compound & case & method & remark & in-plane stress along the cell's 5.17 Å edge (of the equally strained bulk crystal, positive if tensile) [GPa] & in-plane stress perpendicular to the cell's 5.17 Å edge (of the equally strained bulk crystal, positive if tensile) [GPa] & in-plane shear stress magnitude along the cell's 5.17 Å edge (of the equally strained bulk crystal) [GPa] & surface stress along the cell's 5.17 Å edge (positive if tensile) [N/m] & surface stress perpendicular to the cell's 5.17 Å edge (positive if tensile) [N/m] & magnitude of the shear surface stress along the cell's 5.17 Å edge [N/m] \\
\hline
a free-standing (110) film of 8 cation layers cut from monoclinic (P21/c) HfO2 & at -1.5% biaxial strain, bare & r2SCAN+rVV10 & not checked against measurements & -4.04 & -7.30 & 0.27 & -3.25 & 1.37 & 0.42 \\